CCHCHC(C)C(a) → CCHCHCC(a) + C(a) on Ir(211) precovered with 3.7 × 10¹⁴ O atoms/cm², supercell area of 1.09 nm²
functional: rev-vdW-DF2
remark: the layer rearranges into a higher form than its reference, and a lower one may exist
d(C–C) at the saddle point for the bond being cleaved: 2.38 Å
ν‡ (magnitude of the imaginary frequency, fixed slab): 258 cm-1
net atomic Bader charges summed over the adsorbate in the transition state: -1.00 e
zero-point energy correction to the forward activation energy: -0.10 eV

surface reaction CCCCC* → CCC* + C2* on θ-phase CuAl2(101) (Al/Cu termination)
functional: rev-vdW-DF2
d(C–C) at the saddle point for the bond being cleaved: 1.97 Å
ν‡ (magnitude of the imaginary frequency, fixed slab): 430 cm-1
net atomic Bader charges summed over the adsorbate in the transition state: -3.97 e
zero-point energy correction to the forward activation energy: -0.07 eV